CH3Cl adsorbate on Ni2Al3(10-11), Al-terminated | rev-vdW-DF2 (remark: this method missed its lab check on binding energies) | free energy of adsorption with harmonic vibrational contributions at 200 °C and 10 Pa 0.59 eV | free energy of adsorption with harmonic vibrational contributions at 300 °C and 10 Pa 0.80 eV | free energy of adsorption with harmonic vibrational contributions at 400 °C and 10 Pa 1.00 eV